Simulation summary

[RPBE//r2SCAN+rVV10] otherwise H-passivated 4H-SiC(000-1) surface with bilayer-high steps, reaction CH3* + H* → CH2* + H2(g) (elimination from an adsorbed fragment; the group's H leaves with the other site's H, and its C atom bonds to that site) at an atom of a step's edge and the lower terrace's nearest (Si-CH3 and C-H), A = 2.62 nm² per surface cell (remark: not checked against measurements): reaction energy ΔEr to the isolated products = 2.24 eV, E_rxn, adsorbed final state, no desorption = 2.25 eV, desorption energy of the gaseous product = -0.01 eV